## BaCl2 (barium chloride) (P-62m, No. 189)
PBEsol results
lowest zone-centre optic mode frequency (negative when imaginary): 43.65 cm^-1
average high-frequency dielectric constant: 3.394

## Al2Cu (C2/m, No. 12)
PBEsol results
N(E) within ~0.2 eV of EF: 0.307 states/eV per atom

## WNbSi4 (I4_1/amd, No. 141)
PBEsol results
average volume per atom: 13.9 A^3/atom

## HfNiSi (F-43m)
PBEsol results
average volume per atom: 15.7 A^3/atom

## WReS3Te (P3m1, No. 156)
PBE+D3(BJ) results
E_f: -0.52 eV atom⁻¹

## zinc metagermanate ilmenite, at 3 GPa
PBEsol results
average volume per atom: 9.8 A^3/atom

## ordered In0.4Ga0.6As (Imm2, No. 44)
r2SCAN results
average volume per atom: 24.9 A^3/atom

## ordered Hf0.2Ti0.8N (I4/m, No. 87), -1.5% biaxial strain in the (100) plane
WC results
N(E) within ~0.2 eV of EF: 0.435 states/eV per atom